First-principles data

polar orthorhombic (Pca21) Hf0.5Zr0.5O2 with Sn on 6.25% of the cation sites, (001) film, 0% biaxial strain, Hf15Zr15Sn2O64 SQS cell, homogeneous polarization switching with polar and spacer layers interchanged by PBEsol (remark: not checked against measurements) -> switching barrier 57.0 meV per formula unit, energy of the reversed state relative to the start, with the dopants left in place 0.1 meV per formula unit, spontaneous polarization (half the charge switched along c) 52.6 μC/cm²
amorphous indium gallium zinc oxide with an atomic ratio of In:Ga:Zn = 1:4:1, O atom (bonded to 3 Ga; 3.16 Å from the defect) at interstitial H (charge -1; as a hydroxyl; nearest metals Ga at 2.3 Å, Ga at 2.5 Å, Ga at 2.5 Å, Ga at 2.6 Å and Ga at 2.7 Å) by r2SCAN (remark: not checked against measurements; a learned potential made the glass; it may ionize in a larger cell; metals trap two of the electrons, and in HSE06 such forms are almost never as stable as charge +1; without the cell's charged background, about 0.2 eV higher per unit of positive charge; with the core hole its sign may differ) -> initial-state O 1s binding-energy shift (relative to its element's mean in the defect-free film) 0.44 eV, initial-state O 1s binding-energy shift (relative to the same atom without the defect) -0.34 eV
amorphous indium gallium zinc oxide with an atomic ratio of In:Ga:Zn = 2:1:1, In atom (bonded to 4 O; 3.85 Å from the defect) at an O vacancy with one H 2.6 Å away (charge -1; as H on metal; the missing O was bonded to 3 In; the metals nearest to the vacant site are In at 1.7 Å, In at 1.8 Å, In at 2.3 Å, In at 3.1 Å and Ga at 3.4 Å) by r2SCAN (remark: not checked against measurements; a learned potential made the glass; it may ionize in a larger cell; metals trap two of the electrons, and in HSE06 such forms are almost never as stable as charge +1; without the cell's charged background, about 0.2 eV higher per unit of positive charge; with the core hole its sign may differ) -> initial-state In 1s binding-energy shift (relative to its element's mean in the defect-free film) 0.29 eV, initial-state In 1s binding-energy shift (relative to the same atom without the defect) 0.11 eV
amorphous InGaZnO4 of low density (5.53 g/cm³), Zn atom (bonded to 4 O; 2.74 Å from the defect) at interstitial H (charge +1; as a hydroxyl; nearest metals Ga at 2.3 Å, Zn at 2.3 Å, Zn at 2.7 Å, Ga at 2.8 Å and In at 3.0 Å) by r2SCAN (remark: such values missed their lab check; a learned potential made the glass; the sign means little, as η is near 1) -> quadrupole coupling C_Q of ⁶⁷Zn -13.5 MHz, field-gradient asymmetry η 0.97
wurtzite ZnO, clean (10-10) surface, ordered monolayer of the carboxylic acid C7H6O2 (R-COOH → RCOO* + H*, R = phenyl, H* on a surface anion) by optB88-vdW on rev-vdW-DF2 geometries (remark: this kind of calculation missed its lab check) -> packing density with the lowest energy per molecule (out of 2.39, 2.98 and 3.98) 2.98 molecules/nm²
amorphous indium-zinc oxide (1:3 In:Zn), O atom (bonded to 4 Zn; 3.22 Å from the defect) at an O vacancy holding one H (charge -1; as H on metal; the missing O was bonded to 2 In and 2 Zn; nearest metals Zn at 2.1 Å, In at 2.2 Å, In at 2.3 Å, Zn at 2.8 Å and Zn at 3.0 Å) by r2SCAN (remark: not checked against measurements; a learned potential made the glass; it may ionize in a larger cell; metals trap two of the electrons, and in HSE06 such forms are almost never as stable as charge +1; without the cell's charged background, about 0.2 eV higher per unit of positive charge; with the core hole its sign may differ) -> initial-state O 1s binding-energy shift (relative to its element's mean in the defect-free film) 0.16 eV, initial-state O 1s binding-energy shift (relative to the same atom without the defect) 0.05 eV
niobium(IV) carbide in Fm-3m, #225, beryllium incorporated on the niobium sublattice by optB86b-vdW on r2SCAN geometries (remark: not checked against measurements) -> solution energy (against bulk Be and bulk Nb) 3.21 eV
polar orthorhombic Hf0.5Zr0.5O2 (space group Pca2_1) with 6.25% of the cations replaced by Al and 3.12% of the anions replaced by H, 0 GPa, one Hf15Zr15Al2O62H2 quasirandom supercell, spatially uniform +P to −P switching, tetragonal pathway by PBEsol (remark: the same calculation in r2SCAN+rVV10 missed its lab check; real films switch at far lower fields) -> intrinsic coercive field from the path's steepest slope (forward) 8.9 MV/cm, intrinsic coercive field from the path's steepest slope (backward) 6.9 MV/cm